1. MnVO₄ (Imma, #74), start: r²SCAN: DFT (r2SCAN) band gap of the r2SCAN run from which G0W0 starts 1.14 eV
2. Mg4VO5 (I4/m), start: r²SCAN: DFT (r2SCAN) band gap of the r2SCAN run from which G0W0 starts 2.04 eV
3. AlVO₃ (R-3, #148), start: r²SCAN: DFT (r2SCAN) band gap of the r2SCAN run from which G0W0 starts 0.82 eV